Calculated properties

At the DFT-HSE06 level, the B$_\text{i}$ defect in monoclinic HfO$_{2}$ (charge +2, spin 1/2, about C1 symmetry, nucleus: O with 4 Hf at 2.11 to 2.26 Å, 3.01 Å from the atom with the most spin) (remark: this charge is never the stable one) shows a principal ¹⁷O hyperfine value (smallest in size) of -9.37 MHz, a principal ¹⁷O hyperfine value (middle in size) of -9.44 MHz, a principal ¹⁷O hyperfine value (largest in size) of -29.4 MHz and a core-polarization part of the isotropic ¹⁷O hyperfine coupling of 5.18 MHz.

At the transition-state theory on RPBE//r2SCAN+rVV10 level, the reaction Sn (second layer) + Si (top layer) → Sn (top layer) + Si (second layer) (direct exchange between the top two layers; the two bonded atoms swap places directly, with no adatom or vacancy to help) on clean Si(001)-2×1, strained by −3.0% in its plane (2.22 nm² cell) (remark: not checked against measurements) shows a log10 of the rate constant of crossing the barrier in s⁻¹ (400 °C) of 6.4, a log10 of the rate constant of crossing the barrier in s⁻¹ (600 °C) of 8.0, a log10 of the rate constant of crossing the barrier in s⁻¹ (800 °C) of 8.9 and a log10 of the rate constant of crossing the barrier in s⁻¹ (1000 °C) of 9.6.

At the rev-vdW-DF2//r2SCAN+rVV10 level, H atom adsorbed on an otherwise clean α-Al$_{2}$O$_{3}$(0001) slab (surface coverage 0.73 /nm²) (remark: not checked against measurements) shows an adsorption energy (negative if bound) of -1.27 eV and an adsorption energy (against half a free H2 molecule) of 1.16 eV.

According to DFT-r2SCAN, Ni on Ti's site in rock-salt TiN (Fm-3m) (remark: not checked against measurements) has a lowest principal value of the elastic dipole (positive if it expands the crystal) of 0.6 eV, a middle principal value of the elastic dipole (positive if it expands the crystal) of 0.6 eV and a highest principal value of the elastic dipole (positive if it expands the crystal) of 3.3 eV.

At the PBEsol on HSE06 geometries level, the As$_\text{Si}$–N$_\text{O}$ complex in quartz (SiO$_{2}$) (P3$_{2}$21) (charge +1, spin 1/2, about C1 symmetry, nucleus: O with 2 Si at 1.60 to 1.62 Å, 2.67 Å from the atom with the most spin) shows an isotropic ¹⁷O hyperfine coupling a of -0.38 MHz, an axial ¹⁷O hyperfine coupling b (A∥ = a + 2b) of -11.7 MHz, a quadrupole coupling eQVzz/h of ¹⁷O of -4.81 MHz and a net spin on the atom (in its Voronoi cell) of 0.069 electrons.

According to ωB97X-D3(BJ), the transition state of the gas-phase ligand exchange SiCl(CH3)3 + SiH3N(CH3)2 → Si(CH3)3(N(CH3)2) + SiH3Cl (singlet reaction channel) has a Si-Cl distance (breaking bond) of 2.36 Å, a Si-Cl Mayer bond order (breaking bond) of 0.66, a Si-N distance (breaking bond) of 1.84 Å, a Si-N Mayer bond order (breaking bond) of 0.79, a Si-N distance (forming bond) of 2.11 Å and a Si-N Mayer bond order (forming bond) of 0.55.

According to HSE06 on r2SCAN geometries, a Zn atom (bonded to 5 O; to 4 O without the defect; 2.76 Å from the defect) at an O vacancy (charge +2; the missing O was bonded to 1 In, 1 Ga and 1 Zn; nearest metals In at 1.8 Å, Zn at 2.1 Å, Ga at 2.5 Å, Zn at 2.8 Å and Zn at 3.1 Å) in underdense amorphous InGaZnO$_{4}$ of density 5.24 g/cm³ (remark: such values missed their lab check; a learned potential made the glass; includes a lasting rearrangement of the glass) has a quadrupole coupling C_Q of ⁶⁷Zn of 21.5 MHz.

At the RPBE-D3//r2SCAN+rVV10 level, InMe3 adsorbed on bare Si0.5Ge0.5(100), with buckled dimers (p(2×2)) (coverage 0.82 per nm², reacted: split into InCH3 (on Ge and Si), CH3 (on Ge) and CH3 (on Si), 2 In-C bonds opened) (remark: the same calculation in r2SCAN+rVV10 missed its lab check; one random arrangement of the alloy) shows a reactive adsorption energy from the gas (negative if exothermic) of -3.41 eV.

According to RPBE//rev-vdW-DF2, cyclo-[CCHCHCHCH] on Al-terminated Al$_{3}$Ti(110) (remark: the same calculation in rev-vdW-DF2 missed its lab check) has a formation energy (against CH4(g) and H2(g)) of 7.10 eV.

At the rev-vdW-DF2 level, AlHCl(a) → AlCl(a) + H(a) on RhAl(110)-Al/Rh shows a Al-H distance in the transition state (breaking bond) of 2.41 Å, a magnitude of the transition state's imaginary frequency (rigid slab) of 266 cm-1, a net Bader charge on the adsorbate in the transition state of 0.82 e and a zero-point correction to the forward barrier of -0.03 eV.

At the r2SCAN+rVV10//rev-vdW-DF2 level, Al(iPr-amd)I adsorbed on Al-terminated θ-CuAl2(001) (iPr-amd: N,N'-diisopropylacetamidinate) (remark: the same calculation in rev-vdW-DF2 missed its lab check) shows a formation energy (against Al(s), CH4(g), NH3(g), HI(g) and H2(g)) of 4.19 eV.

According to rev-vdW-DF2, HBr* dissociation to Br* and H* on the Al/Sc-terminated Al$_{3}$Sc(111) surface (remark: the saddle is mainly another motion than the bond's breaking) has a Br-H distance in the transition state (breaking bond) of 1.45 Å, a magnitude of the transition state's imaginary frequency (rigid slab) of 278 cm-1 and a net Bader charge on the adsorbate in the transition state of -0.04 e.

At the LAK on r2SCAN geometries level, a Ga atom (neighbours O at 1.83, 1.91, 1.97, 1.98 and 1.98 Å; nearest metal Ga at 2.72 Å; 4.62 Å from the defect) at an O vacancy (charge +1; the missing O was bonded to 3 Ga; nearest metals Ga at 1.7 Å, Ga at 2.1 Å, Ga at 2.4 Å, Ga at 2.6 Å and Ga at 3.3 Å) in amorphous Ga2O3 (remark: a learned potential made the glass; this form is never the stable one in HSE06) shows a net s spin on the atom (in its PAW sphere) of 0.002 electrons, a net p spin on the atom (in its PAW sphere) of 0.002 electrons and a net d spin on the atom (in its PAW sphere) of 0.001 electrons.

According to ωB97M-V/SMD//B3LYP-D4, the attack of HF(aq) that breaks the Si–N bond of SiF$_{3}$-NH$_{2}$ (a cluster representing silicon nitride) (plus 3 explicit H2O, etchant conc. 1 M, proceeding associatively) (remark: this method missed its lab check; ωB97M-V's Si-N barriers are far below those from measured etch rates) has a gas-phase electronic part of the Gibbs energy barrier at 25 °C of 92.7 kJ/mol, a continuum solvation part of the Gibbs energy barrier at 25 °C of -9.2 kJ/mol, a zero-point part of the Gibbs energy barrier at 25 °C of -9.8 kJ/mol, a thermal enthalpy part of the Gibbs energy barrier at 25 °C of -0.6 kJ/mol and an entropic (-TΔS) part of the Gibbs energy barrier at 25 °C of -0.2 kJ/mol.

At the r2SCAN on HSE06 geometries level, the C$_\text{O}$–v$_\text{O}$ complex in baddeleyite (ZrO$_{2}$) (charge +1, spin 1/2, on the O site with 4 Zr at a mean 2.21 Å and the O site with 3 Zr at a mean 2.09 Å, about C1 symmetry, nucleus: Zr with 6 O at 2.07 to 2.24 Å and 1 C at 2.38 Å, 2.38 Å from the atom with the most spin) (remark: this charge is never the stable one; the isotropic part lacks core polarization; in a test radical the isotropic part was over 25% off the all-electron value) shows an axial ⁹¹Zr hyperfine coupling b (A∥ = a + 2b) of -12.6 MHz.

At the ωB97M-V//ωB97X-D3(BJ) level, the gas-phase dissociation Zn(CH2tBu)Cl⁺ → Zn(CH2tBu)⁺ + Cl (remark: not checked against measurements) shows a dissociation energy at 0 K of 2.17 eV.

At the r2SCAN+rVV10//rev-vdW-DF2 level, the reaction WCp2* + O* → W(Cp)* + cyclo[CH(O)CHCHCHCH]* on W(110) (remark: the same calculation in rev-vdW-DF2 missed its lab check; the saddle is only one stage's, and another may be higher; DFT didn't follow the whole path) shows an activation barrier from the separately adsorbed reactants of 2.50 eV.

According to DFT-PBEsol, polar orthorhombic (Pca21) HfO$_{2}$ with Lu on 18.8% of the cation sites and compensating vacancies on 4.69% of the O sites (zero stress, single Hf$_{26}$Lu$_{6}$O$_{61}$ SQS, single domain, axis 1 ∥ long axis, axis 3 ∥ P (fluorite reference)) (remark: not checked against measurements; the polar phase is strongly distorted; a more distorted form of the stress-free polar phase is lower) has an elastic constant C44 of 59 GPa, an elastic constant C55 of 55 GPa and an elastic constant C66 of 82 GPa.

According to r2SCAN+rVV10, the Al$_\text{Ge}$ defect in α-GeSe has a Bader charge of the Al atom (defect charge +1) of 2.11 e, a Bader charge of the Al atom (defect charge 0) of 1.61 e and a Bader charge of the Al atom (defect charge -1) of 1.64 e.

At the transition-state theory on rev-vdW-DF2//r2SCAN+rVV10 level, tetrakis(dimethylamido)titanium adsorbed on a full inhibitor layer of aniline (bound by aniline → C6H6N* + ½ H2; 1.9 per nm²), less one molecule per cell, on clean ruthenium (0001) surface (1.57 nm² of surface per supercell) (remark: not checked against measurements; with estimated vibrations) shows a Arrhenius activation energy of molecular desorption (250 °C) of 2.18 eV, a log10 of the rate constant of molecular desorption in s⁻¹ (150 °C) of -2.2, a log10 of the rate constant of molecular desorption in s⁻¹ (250 °C) of 2.8 and a log10 of the rate constant of molecular desorption in s⁻¹ (350 °C) of 6.2.

According to scalar-relativistic r2SCAN, an isolated neutral Cl–Ag atom pair (sign convention: + for a positive Ag end, state: lowest found) has a dipole moment (0.25 Å apart) of -0.59 D, a dipole moment (0.3 Å apart) of -0.21 D, a dipole moment (0.35 Å apart) of -1.56 D, a dipole moment (0.4 Å apart) of -2.22 D, a dipole moment (0.45 Å apart) of -3.30 D and a dipole moment (0.5 Å apart) of -2.16 D.

At the DFT-r2SCAN level, a Zn atom (bonded to 4 O; 3.42 Å from the defect) at interstitial H (charge -1; as H on metal; nearest metals Ga at 1.6 Å, Zn at 1.8 Å, Zn at 2.8 Å, Ga at 2.9 Å and Ga at 2.9 Å) in amorphous gallium-zinc oxide (1:2 Ga:Zn) (remark: not checked against measurements; a learned potential made the glass; usually not the lowest form at this charge; without the cell's charged background, about 0.2 eV higher per unit of positive charge; with the core hole its sign may differ) shows an initial-state Zn 1s binding-energy shift (relative to its element's mean in the defect-free film) of -0.40 eV and an initial-state Zn 1s binding-energy shift (relative to the same atom without the defect) of -0.02 eV.

At the RPBE//rev-vdW-DF2 level, adsorbed SiBrI$_{3}$ on Si-terminated C54-TiSi$_{2}$(111) (remark: the same calculation in rev-vdW-DF2 missed its lab check) shows an adsorption energy (negative if bound) of 0.38 eV and a formation energy (against HBr(g), SiH4(g), HI(g) and H2(g)) of -2.01 eV.

At the DFT-PBEsol level, the (3 3 10)[1-10] symmetric tilt grain boundary in C11b WSi2 (remark: not checked against measurements) shows a work of separation of 3.77 J/m².